According to r2SCAN, tetragonal Ni<sub>8</sub>B<sub>3</sub>C (P422) ((110) in-plane biaxial strain of +1.2%) has a density of states within about 0.4 eV of the Fermi level of 0.596 states/eV per atom, an energy relative to the unstrained cell of 3.291 meV/atom and a mean in-plane stress, positive in tension of 5.113 GPa. According to r2SCAN, YZn2AlGa (Pma2) has a density of states within about 0.4 eV of the Fermi level of 0.233 states/eV per atom. At the SOGGA11 level, tetragonal MnNi<sub>2</sub>As (P4/mmm) shows a density of states within about 0.4 eV of the Fermi level of 0.781 states/eV per atom and a largest spin moment on one atom of 2.996 μB. According to PBEsol, monoclinic Ge<sub>8</sub>Bi<sub>2</sub>AsP<sub>3</sub> (Pm) (in the Sn<sub>8</sub>Bi<sub>2</sub>AsP<sub>3</sub> lattice) has a density of states within about 0.4 eV of the Fermi level of 0.330 states/eV per atom. According to r²SCAN-L, hexagonal Mo<sub>3</sub>InO<sub>9</sub> (P6mm) (+3.6% [0001] uniaxial strain, lateral dimensions fixed) has a density of states within about 0.4 eV of the Fermi level of 0.219 states/eV per atom, a spin polarisation near the Fermi level of 60.74 % and a largest spin moment on one atom of 0.314 μB. At the AM05 level, hexagonal NbPd<sub>3</sub>Ge<sub>2</sub> (P6<sub>3</sub>/mmc) shows a density of states within about 0.4 eV of the Fermi level of 0.694 states/eV per atom. At the AM05 level, tetragonal In<sub>2</sub>Rh (I4/mcm) shows a density of states within about 0.4 eV of the Fermi level of 0.507 states/eV per atom. According to r2SCAN, HfNb3O8 (R-3m) (-2% biaxial strain in the (0001) plane) has a density of states within about 0.4 eV of the Fermi level of 0.909 states/eV per atom. At the r2SCAN level, Mn3AuN (P-4m2) shows a density of states within about 0.4 eV of the Fermi level of 0.412 states/eV per atom and a largest spin moment on one atom of 3.816 μB. According to rev-vdW-DF2, orthorhombic Au<sub>2</sub>CuAlTe<sub>4</sub> (Fmm2) has a density of states within about 0.4 eV of the Fermi level of 0.500 states/eV per atom. At the PBEsol level, TaTiW2 (Pm-3m) shows a density of states within about 0.4 eV of the Fermi level of 1.141 states/eV per atom and an energy relative to the Fm-3m order of 10.13 meV/atom. According to rVV10, Mo2ZrSnS8 (Amm2) has a density of states within about 0.4 eV of the Fermi level of 0.429 states/eV per atom, a spin polarisation near the Fermi level of 2.91 % and a largest spin moment on one atom of 0.517 μB.